First-principles data

Q: What does r²SCAN+D3(BJ) give for a sheet of CaBi2S4 (space group R-3m) (1 layer)?
A: The valence band maximum below the vacuum level is 6.74 eV.

Task: estimate the rMS-RPBEl result for the (10-10) surface of La6AlSb2 (space group P-62m) (14.7 Å film).
Answer: average DOS within approximately ±0.2 eV of the Fermi level 1.486 states/eV per atom

Q: What does DFT-PBEsol give for ordered Ge$_{0.25}$Si$_{0.75}$(001) (space group Pmmn) (10.9 Å thick hydrogen-passivated film) (remark: doubtful: the cell's symmetry or starting geometry may have kept it from a lower structure)?
A: The surface energy referenced to the bulk and molecular H$_{2}$ is 0.556 J m⁻².

Task: estimate the PBEsol+U result for a (100) film of La2Rh2Pd (about 9 Å thick (on the ordered crystal's own axes)).
Answer: average DOS within approximately ±0.2 eV of the Fermi level 0.687 states/eV per atom